CCl4 (space group I-42m) by PBE+D3 -> ΔHf -0.27 eV per atom
V2Si3O11 (space group R3m) by r2SCAN+U -> ΔHf -2.68 eV per atom
Cu2PO4 (space group I-42m) by vdW-DF3-opt2 -> ΔHf -1.45 eV per atom
Mn3LiO4 (space group C2/m) by r2SCAN+U -> ΔHf -2.04 eV per atom